Zn2GeF6 (No. 162), electrons / r²SCAN + spin-orbit coupling / peak τ-scaled power factor σS²/τ at 900 K under the constraint abs(S) ≥ 100 μV K⁻¹: 17 ×10¹⁰ W/(m K² s)
CrAlMgS4 (No. 74) / DFT (r2SCAN) / rms vibrational amplitude of magnesium along a single axis at T = 0 K: 0.055 Å / rms vibrational amplitude of aluminum along a single axis at T = 0 K: 0.052 Å / rms vibrational amplitude of chromium along a single axis at T = 0 K: 0.042 Å / rms vibrational amplitude of sulfur along a single axis at T = 0 K: 0.049 Å
InCuSiSe4 (No. 82), at T = 600 K / r²SCAN+rVV10 / upper cut-off frequency enclosing 50% of the integrated spectral thermal conductivity κ(ω): 31 cm⁻¹ / upper cut-off frequency enclosing 90% of the integrated spectral thermal conductivity κ(ω): 54 cm⁻¹
OsZrSi (No. 62), holes / r²SCAN + spin-orbit coupling (remark: The undoped crystal's own electrons and holes change the coefficient by 10 μV/K or more up to 10²⁰ per cm³ at 300 K, up to 10²¹ at 600 K and up to 10²¹ at 900 K, and the second set's often at heavier doping and lower temperature too. Those values, of which some even have their sign reversed, hang on the overlap, and on giving electrons and holes the same relaxation time. HSE06 gives these bands a gap of 0.02 eV) / Seebeck coefficient (1e+18 cm⁻³ doping, 300 K): 2 μV K⁻¹ / Seebeck coefficient (1e+19 cm⁻³ doping, 300 K): 3 μV K⁻¹ / Seebeck coefficient (1e+20 cm⁻³ doping, 300 K): 19 μV K⁻¹ / Seebeck coefficient (1e+21 cm⁻³ doping, 300 K): 59 μV K⁻¹